[r²SCAN+rVV10] Li2MgGe [F-43m]: bulk modulus = 45 GPa
[r²SCAN] LaAg2Ga3 [P6/mmm], (20-21) slab: work function = 3.8 eV
[r²SCAN+rVV10] Sc5ZrN4 [C2/m]: mean surface energy of the equilibrium shape = 1.53 J/m², share of the equilibrium shape on its main form of face = 59 %, flatness of the equilibrium shape = 1.08, elongation of the equilibrium shape = 1.02, sphericity of the equilibrium shape = 0.83, formation energy of a 5 nm particle = -1.570 eV per atom
[r²SCAN+U] NiZr(BO3)2 [R-3]: shear modulus = 83 GPa, Young's modulus = 214 GPa
[r²SCAN] BaPdGe3 [I4mm]: volume = 22 Å³ per atom
[r²SCAN] Sc6O5 [C2/m], (131) surface: surface energy = 1.1 J/m²
[r²SCAN] Ti2NCl2 [P-3m1]: density = 3.81 g/cm³, cohesive energy = 5.24 eV/atom, states at Fermi level = 0.32 per eV per atom
[r²SCAN] Mn5Fe5Ga2 [Cm]: shear modulus = 55 GPa, Young's modulus = 140 GPa
[r²SCAN] Ca2Hf7O16 [R-3]: calculated band gap = 4.9 eV
[HSE06] ordered In0.75Ga0.25P [P-43m]: energy of formation = -0.4 eV per atom
[r²SCAN] Zn2GeAs4 [Pnma], (001) slab: ionization potential = 5.1 eV
[band alignment in G0W0 (on r²SCAN's bands)] wolframite-type MgWO4 [P2/c], (010) surface: electron affinity by G0W0 = 2.97 eV, margin for making hydrogen at pH 7 by G0W0 = 1.05 eV, margin for making oxygen at pH 7 by G0W0 = 3.11 eV, limiting margin for splitting neutral water by G0W0 at the most stable face = 1.05 eV
[r²SCAN] CdGa10O16 [R3m]: bulk modulus = 188 GPa
[an optimally tuned hybrid (PBE-based)] BaZnOTe [Cmcm]: tuned share of exact exchange at short range = 34.0 %, spread of the Wannier function that it's tuned on = 3.55 Å²
[r²SCAN+rVV10] InGaBi2 [P4/nmm]: calculated band gap = 0.0 eV
[r²SCAN+rVV10] Hg2CdSe3 [Cc], Zn interstitial (Zn_i): change of the cell's net moment with one Zn atom added = 0.00 μB
[PBEsol] Ti3Ga2N [P4132]: density = 6.31 g/cm³, energy above competing phases = 47 meV/atom, states at Fermi level = 0.73 per eV per atom
[PBEsol] A15 Mo3Sn [Pm-3n], (110) surface: surface energy = 2.5 J/m²
[r²SCAN] Li4SrN2 [I41/amd]: density = 2.46 g/cm³, energy above competing phases = -15 meV/atom, cohesive energy = 3.06 eV/atom
[r²SCAN+rVV10] Cu2BeSiTe4 [I-42m]: net moment = 0.0 μB per atom
[r²SCAN+rVV10] Ho2CuSb4 [P-4m2] (remark: 4f levels left out): calculated band gap = 0.0 eV
[HSE06] MnSn(PO4)2 [P21/m]: volume = 13 Å³ per atom
[r²SCAN] NbAl [Cmmm]: energy of the cheapest swap of two unlike atoms = 0.99 eV
[r²SCAN] Nd3Cu4Ge4 [Immm], (001) slab: surface energy = 1.4 J/m²